Computed values

tetragonal Sr2HfTaO6 in #123, 1/1 superlattice / PBE (remark: doubtful: it includes the strain energy of another functional's geometry) / formation energy: -3.04 eV per atom